DFT results

Cl-passivated Si(111) slab, one Cl per top Si atom, with 1.7 Cl per square nanometre adsorbed on it, removal of one surface atom as SiCl4(g), cell area 1.15 nm² / rev-vdW-DF2//r2SCAN+rVV10 (remark: not checked against measurements; a rebuilt layer, which a real surface needn't reach; an upper bound; its electronic state is in doubt) / energy of removal at the most favourable site found, using surface ligands where any are needed: 1.27 eV